DFT results

According to r2SCAN, the Y-Mn-Pb compound YMnPb (P6<sub>3</sub>/mmc, no. 194) (on the lattice of ScMnPb) has a mean nearest-neighbour distance of 2.887 Å and a mean bond length between the Y site and its 14 nearest neighbours of 3.170 Å.